When BiAsTeSe2 [No. 160] is calculated with r2SCAN+rVV10, the E_form is -0.23 eV atom⁻¹.
When Na4TiO4 (sodium orthotitanate) [No. 63] is calculated with r2SCAN, the E_form is -2.26 eV atom⁻¹.
When Sr2GeS4 [No. 11] is calculated with r2SCAN, the E_form is -1.64 eV atom⁻¹.
When Rb2TiO3 (rubidium metatitanate) [No. 64] is calculated with r2SCAN, the E_form is -2.63 eV atom⁻¹.
When PrGaO3 (praseodymium orthogallate) [No. 62] is calculated with r2SCAN, the E_form is -2.90 eV atom⁻¹.
We ran HSE06 on Ba3SrN2F2 [No. 8] and found that its E_form is -1.80 eV atom⁻¹.
When La3FeO6 [No. 36] is calculated with r2SCAN+U, the E_form is -3.30 eV atom⁻¹.
We ran r2SCAN on La7Ge3 [P63mc] and found that its E_form is -0.70 eV atom⁻¹.
We ran r2SCAN on Hf2Zr2Co2In5 [No. 55] and found that its E_form is -0.30 eV atom⁻¹.
We ran PBEsol on Sc4Sb3Se [No. 65] and found that its E_form is -1.16 eV atom⁻¹.
We ran r2SCAN on TiPt3Cu2 [No. 65] and found that its E_form is -0.62 eV atom⁻¹.
We ran r2SCAN+rVV10 on La3Ga4Ge4 [No. 10] and found that its E_form is -0.71 eV atom⁻¹.
We ran r2SCAN+rVV10 on Mg4AuIn2 [I4/mmm] and found that its E_form is -0.24 eV atom⁻¹.
We ran r2SCAN on ScMoGe [No. 189] and found that its E_form is -0.44 eV atom⁻¹.
When Ra4SrAu2O8 [No. 139] is calculated with r2SCAN, the E_form is -1.95 eV atom⁻¹.
We ran r2SCAN on Pt5AgSi [P4/mmm] and found that its E_form is -0.32 eV atom⁻¹.
When Tb4GaS3 [Pm-3m] is calculated with r2SCAN, the E_form is -1.95 eV atom⁻¹.
We ran r2SCAN on double perovskite lanthanum zinc titanate and found that its E_form is -3.24 eV atom⁻¹.
We ran r2SCAN on La6Mg22Al [No. 225] and found that its E_form is -0.09 eV atom⁻¹.
When Ca4As2S [No. 139] is calculated with HSE06, the E_form is -1.35 eV atom⁻¹.
When Sr8PbCu7F32 [No. 71] is calculated with r2SCAN+U, the E_form is -3.10 eV atom⁻¹.
When CuZn8Ta15N32 [P1] is calculated with r2SCAN, the E_form is -0.85 eV atom⁻¹.
When TbBi2O4Br [No. 123] is calculated with r2SCAN+D4, the E_form is -2.23 eV atom⁻¹.
When Cu2BeGeTe4 [No. 82] is calculated with r2SCAN+rVV10, the E_form is -0.19 eV atom⁻¹.
We ran r2SCAN+rVV10 on Tl6SnBr8 [Fm-3m] and found that its E_form is -0.88 eV atom⁻¹.
When CsTbCdTe3 [No. 63] is calculated with r2SCAN+rVV10, the E_form is -1.31 eV atom⁻¹.
When Ti6Ga2C [No. 123] is calculated with PBEsol, the E_form is -0.52 eV atom⁻¹.
When Ba2Zr3RuF20 [No. 1] is calculated with r2SCAN, the E_form is -3.69 eV atom⁻¹.
We ran r2SCAN+U on MgFeGe2O6 [No. 15] and found that its E_form is -2.10 eV atom⁻¹.
We ran HSE06 on LiAsO3 (lithium metaarsenate) [No. 161] and found that its E_form is -1.46 eV atom⁻¹.
We ran r2SCAN on Ag2AlBSe4 [No. 82] and found that its E_form is -0.42 eV atom⁻¹.
When Ca3Ga3N5 [No. 2] is calculated with r2SCAN, the E_form is -0.85 eV atom⁻¹.